First-principles data

formula; symmetry; case; functional; remark; isotropic ³¹P hyperfine coupling constant [MHz]; dipolar ³¹P hyperfine coupling T (A∥ = A_iso + 2T) [MHz]
InP (indium(III) phosphide); -; substitutional nitrogen on the phosphorus site neighboring an indium vacancy, charge -2, spin 1/2, about Cs symmetry, nucleus: P with 4 In at 2.56 to 2.58 Å, 4.06 Å from the atom with the most spin, mean of 2 alike; DD-PBE0 on HSE06 geometries; the isotropic part lacks core polarization; 31.3; 15.9
3C-SiC; F-43m; P on Si's site next to a vacancy of C, 3C polytype, charge 0, spin 1/2, about Cs symmetry, nucleus: P with 3 C at 1.86 Å, part of the defect, 3.19 Å from the atom with the most spin; PBEsol on HSE06 geometries; "another electronic state than HSE06's; the isotropic part lacks core polarization; in a test radical the isotropic part was over 25% off the all-electron value"; 31.2; -1.83
ZrSiO4; I41/amd; P on Si's site next to a vacancy of Zr, charge 0, spin 1/2, about C1 symmetry, nucleus: P with 4 O at 1.50 to 1.57 Å, part of the defect, 3.28 Å from the atom with the most spin; PBEsol on HSE06 geometries; "this charge is never the stable one; the isotropic part lacks core polarization; in a test radical the isotropic part was over 25% off the all-electron value"; -2.94; 0.56
zinc-blende GaP; F-43m; S on P's site next to S on P's site, charge +1, spin 1/2, about C2v symmetry, nucleus: P with 4 Ga at 2.35 to 2.39 Å, 2.39 Å from the atom with the most spin, mean of 2 alike; r²SCAN on HSE06 geometries; "this charge is never the stable one; the isotropic part lacks core polarization"; 123; 17.0
hafnon (hafnium orthosilicate); -; substitutional nitrogen on the oxygen site neighboring substitutional phosphorus on the silicon site, charge +1, spin 1/2, about Cs symmetry, nucleus: P with 3 O at 1.54 Å and 1 N at 1.63 Å, part of the defect, 1.63 Å from the atom with the most spin; r²SCAN on HSE06 geometries; the isotropic part lacks core polarization; -84.0; -2.09